First-principles data

compound, system, method, remark, initial-state contribution to the mean oxygen 1s binding-energy shift from the same atoms in the absence of the defect [eV]
low-density a-InGaZnO4 model with ρ = 5.53 g·cm⁻³, "12 non-hydroxyl O atoms (those within 4 Å of the defect) at interstitial H (charge -1; as a hydroxyl; nearest metals Ga at 2.4 Å, In at 2.6 Å, In at 2.7 Å, Ga at 2.7 Å and Ga at 2.9 Å)", r2SCAN, "not checked against measurements; a learned potential made the glass; metals trap two of the electrons, and in HSE06 such forms are almost never as stable as charge +1; without the cell's charged background, about 0.2 eV higher per unit of positive charge", -0.13